Calculated properties

r2SCAN+rVV10 gives the (211) facet of KTbCl4 (P4/nbm) (against: Si) (remark: about 0.4 eV less on a face of like energy; 4f levels left out) a semi-local DFT ionization potential (IP) of 7.47 eV and an electron affinity (semilocal DFT) of 3.56 eV.

r2SCAN gives Ba2BiO2(AsO4) (Cmc21) a rigidity modulus of 15 GPa and a Young's modulus of 42 GPa.

r2SCAN gives the (110) surface of CuMnS2 (Pna21) a specific surface energy of 0.48 J/m^2.

r2SCAN predicts that a neutral Ca vacancy in Ca2AgCd3As4 (P-3m1) (Ca-rich) has a formation enthalpy of 4.85 eV.

r2SCAN+U gives La2CoSnO6 (P21/c) a compression modulus of 156 GPa.

PBEsol gives a neutral Ni vacancy in Ti6NiPd (Pm-3) a change in net magnetic moment per vacancy of 0.00 μ_B.

r2SCAN+rVV10 predicts that CdTe (Pbca) has a density of 5.68 g/cc, an E_hull (compound itself excluded from the hull) of 53 meV atom⁻¹ and an E_coh per atom of 2.36 eV atom⁻¹. When CdTe (F-43m) is measured, the cohesive energy is 96 kcal/mol, or 2.08 eV per atom (four-coordinate structure). When CdTe (ZnS type (cubic), F-43m) is measured, the density is 5.858 g/cm³ (powder, 301 K, X-ray diffraction).

the study of adsorption in HSE06 (starting from r2SCAN's structures) predicts that the (100) surface of MgZnSnIrSbO8 (P21) (slab: large) has a ΔE_ads(OH) at the HSE06 level of 1.36 eV.